Computed values

| Compound | Symmetry | System | measured | Theory | Remark | Result |
|---|---|---|---|---|---|---|
| LiCo7 | Im-3m | - | - | PBEsol+Gutzwiller | - | mass enhancement by the Gutzwiller approximation 1.34; electronic heat capacity coefficient γ by the Gutzwiller approximation, per formula unit 89.5 mJ/(mol K²); root-mean-square local moment along one axis by the Gutzwiller approximation, on the most magnetic site 1.48 μB |
| TlPaF6 | P42/m | - | - | HSE06 | - | computed least direct gap 4.42 eV |
| MnFeF6 | C2/c | - | - | r²SCANh | - | computed least direct gap 2.11 eV; density 3.72 g/cm³ |
| Hg3Te2Se | P31 | - | - | r²SCAN+rVV10 | - | formation energy -0.18 eV per atom |
| RbS | Immm | - | - | r²SCAN+rVV10 | - | net magnetic moment 0.00 μB per atom |
| Li2Mg4GeAs2 | P3m1 | - | - | r2SCAN | - | formation energy -0.70 eV per atom |
| ThPdSn | F-43m | - | - | r²SCAN+rVV10 | - | shear modulus 46 GPa; Young's modulus 121 GPa |
| UMn2Ge2 | I4/mmm | - | - | PBE | - | density 9.86 g/cm³; energy above competing phases 61 meV/atom; cohesive energy 4.51 eV/atom; states at Fermi level 1.36 per eV per atom |
| Er3Mo2B10 | P6/mmm | - | - | PBE | - | volume 10.3 Å³ per atom |
| NaRhP | P4/nmm | no spin | - | r2SCAN | - | volume 17.5 Å³ per atom |
| CsAuO2 | Cmcm | - | - | r²SCAN+rVV10 | - | density 6.35 g/cm³; energy above competing phases -78 meV/atom; cohesive energy 3.48 eV/atom |
| GdCdZn | P63/mmc | - | - | r2SCAN | - | largest atomic moment 7.29 μB; magnetisation 1.33 T; size of the spin polarisation at Fermi level 15 %; lead of parallel spins over the best other order 31.9 meV per magnetic atom |
| Li3Bi | P63/mmc | - | Li3Bi (Fm-3m): band gap 0.7 eV (thermal gap) | r2SCAN | - | computed band gap 0.79 eV |
| Pm2Ac3AsS3 | P3m1 | - | - | r²SCAN+rVV10 | 4f moments left out; the magnetic order is undecided | net magnetic moment 0.15 μB per atom |
| Rb5In4I9 | P-3m1 | - | - | r2SCAN | - | formation energy -1.17 eV per atom |
| KBaRuO4 | Cmcm | - | - | r2SCAN | - | density 5.50 g/cm³; energy above competing phases 16 meV/atom; cohesive energy 4.84 eV/atom |